a-SiO2 (4.1 OH/nm²), reaction (O)2Zr(C5H5)(NMe2)* + H2O → (O)2Zr(C5H5)(OH)* + HNMe2 (co-reactant's ligand exchange; following O-H* + ZrCp(NMe2)3 → O-Zr(C5H5)(NMe2)2* + HNMe2 and then O-H* + O-Zr(C5H5)(NMe2)2* → (O)2Zr(C5H5)(NMe2)* + HNMe2; the grafted Zr is bonded to two O of the surface), 1.45 nm² cell; r2SCAN+rVV10 (remark: one patch of a glass that a learned potential made; the reference surface relaxed to a lower form); pre-reaction HOMO level of the slab relative to E_vac -5.46 eV; vacuum-referenced LUMO level of the slab prior to the reaction -1.43 eV; change in outward electric dipole moment per cell on forming the activated complex from the unreacted surface -0.06 e Å; Hirshfeld charge on the reacting Zr atom in the transition state 1.02 e
(100) surface of Si0.5Ge0.5 in the 2×1 reconstruction with one H at each end of every dimer, etch step (*Ge)(*Si)(*SiH)GeH + HCl(g) → (*Ge)(*SiH)GeHCl + *SiH (HCl breaking the Ge-Si back bond), at the Ge that starts bonded to H at 1.54, Si at 2.40, Si at 2.46 and Ge at 2.44 Å, whose 2.40 Å bond breaks, 1.22 nm² cell; r2SCAN+rVV10 (remark: its k-points omit Γ, so the gap may be too wide; one random arrangement of the alloy); E_HOMO (slab, before reaction, vs. vacuum) -5.06 eV; E_LUMO − E_vac of the slab before reaction -3.38 eV; vacuum-referenced energy of the slab's highest occupied state after reaction and desorption of any volatile product -5.39 eV; lowest unoccupied energy level of the slab relative to vacuum after the reaction step and removal of any gaseous product -3.63 eV